Computed values

Calculations on RhBaB [P4/nmm, #129] with the learned potential PET-MAD, at its own relaxed structure and not DFT's yield a V (MLIP-relaxed) of 24.25 Å^3/atom, a formation energy from geometry optimization with a machine learning interatomic potential alone of -0.482 eV atom⁻¹ and a ML-potential energy above competing phases at the potential's own optimised structure of 16 meV atom⁻¹.
Calculations on MoCs2S3 [P3m1, #156] with a learned potential, which relaxed it where DFT didn't yield a V (MLIP-relaxed) of 31.59 Å^3/atom, a formation energy from geometry optimization with a machine learning interatomic potential alone of -1.028 eV atom⁻¹ and a ML-potential energy above competing phases at the potential's own optimised structure of 92 meV atom⁻¹.
With a learned potential, which relaxed it where DFT didn't, we obtain for Zn3PdGd6 [Immm, #71] a V (MLIP-relaxed) of 25.04 Å^3/atom, a formation energy from geometry optimization with a machine learning interatomic potential alone of -0.338 eV atom⁻¹ and a ML-potential energy above competing phases at the potential's own optimised structure of 45 meV atom⁻¹.
With a learned potential, which relaxed it where DFT didn't, we obtain for BeLiNaO2 [Pbcm, #57] a V (MLIP-relaxed) of 8.88 Å^3/atom, a formation energy from geometry optimization with a machine learning interatomic potential alone of -2.262 eV atom⁻¹ and a ML-potential energy above competing phases at the potential's own optimised structure of 83 meV atom⁻¹.
With the learned potential PET-MAD, at its own relaxed structure and not DFT's, we obtain for BeLiN [Pnma, #62] a V (MLIP-relaxed) of 6.61 Å^3/atom, a formation energy from geometry optimization with a machine learning interatomic potential alone of -0.910 eV atom⁻¹ and a ML-potential energy above competing phases at the potential's own optimised structure of 93 meV atom⁻¹.
With a learned potential, which relaxed it where DFT didn't, we obtain for PbHg2I6 [P-1] a V (MLIP-relaxed) of 38.99 Å^3/atom, a formation energy from geometry optimization with a machine learning interatomic potential alone of -0.405 eV atom⁻¹ and a ML-potential energy above competing phases at the potential's own optimised structure of 42 meV atom⁻¹.
With a learned potential, which relaxed it where DFT didn't, we obtain for VCaLiO4 [Ima2, #46] a V (MLIP-relaxed) of 12.08 Å^3/atom, a formation energy from geometry optimization with a machine learning interatomic potential alone of -2.810 eV atom⁻¹ and a ML-potential energy above competing phases at the potential's own optimised structure of 22 meV atom⁻¹.
With a learned potential, which relaxed it where DFT didn't, we obtain for SrTiO2F [I4/mcm] a V (MLIP-relaxed) of 12.60 Å^3/atom, a formation energy from geometry optimization with a machine learning interatomic potential alone of -3.348 eV atom⁻¹ and a ML-potential energy above competing phases at the potential's own optimised structure of 219 meV atom⁻¹.
With a learned potential, which relaxed it where DFT didn't, we obtain for PtYGe [P63/mmc, #194] a V (MLIP-relaxed) of 19.30 Å^3/atom, a formation energy from geometry optimization with a machine learning interatomic potential alone of -1.135 eV atom⁻¹ and a ML-potential energy above competing phases at the potential's own optimised structure of 71 meV atom⁻¹.
With a learned potential, which relaxed it where DFT didn't, we obtain for Ti2K2F9 [I213, #199] a V (MLIP-relaxed) of 14.51 Å^3/atom, a formation energy from geometry optimization with a machine learning interatomic potential alone of -3.414 eV atom⁻¹ and a ML-potential energy above competing phases at the potential's own optimised structure of 68 meV atom⁻¹.
With a learned potential, which relaxed it where DFT didn't, we obtain for Sn4CaK2 [Cm, #8] a V (MLIP-relaxed) of 32.89 Å^3/atom, a formation energy from geometry optimization with a machine learning interatomic potential alone of -0.345 eV atom⁻¹ and a ML-potential energy above competing phases at the potential's own optimised structure of 77 meV atom⁻¹.
With a learned potential, which relaxed it where DFT didn't, we obtain for Os3Ni2Ti3Hf2 [Immm, #71] a V (MLIP-relaxed) of 15.20 Å^3/atom, a formation energy from geometry optimization with a machine learning interatomic potential alone of -0.583 eV atom⁻¹ and a ML-potential energy above competing phases at the potential's own optimised structure of 35 meV atom⁻¹.
With a learned potential, which relaxed it where DFT didn't, we obtain for CaB2O4 [C2/c, #15] a V (MLIP-relaxed) of 10.87 Å^3/atom, a formation energy from geometry optimization with a machine learning interatomic potential alone of -3.036 eV atom⁻¹ and a ML-potential energy above competing phases at the potential's own optimised structure of 29 meV atom⁻¹.
Calculations on RuNiMg5O8 [P4/mmm, #123] with a learned potential, which relaxed it where DFT didn't yield a V (MLIP-relaxed) of 9.51 Å^3/atom, a formation energy from geometry optimization with a machine learning interatomic potential alone of -2.312 eV atom⁻¹ and a ML-potential energy above competing phases at the potential's own optimised structure of 158 meV atom⁻¹.
Calculations on Sc2InCl5F2 [C2/m] with a learned potential, which relaxed it where DFT didn't yield a V (MLIP-relaxed) of 23.49 Å^3/atom, a formation energy from geometry optimization with a machine learning interatomic potential alone of -2.616 eV atom⁻¹ and a ML-potential energy above competing phases at the potential's own optimised structure of 29 meV atom⁻¹.
With the learned potential PET-MAD, at its own relaxed structure and not DFT's, we obtain for tetragonal LiBO2 a V (MLIP-relaxed) of 7.12 Å^3/atom, a formation energy from geometry optimization with a machine learning interatomic potential alone of -2.573 eV atom⁻¹ and a ML-potential energy above competing phases at the potential's own optimised structure of -24 meV atom⁻¹.